Formula	Space group	Theory	Remark	Ba2CuSi2O7–Sr2CuSi2O7 mixing energy (P-421m endmembers as reference) [meV per atom]
ordered Ba0.5Sr1.5CuSi2O7	Cm, monoclinic	AM05+U	doubtful: it includes the strain energy of another functional's geometry	0.111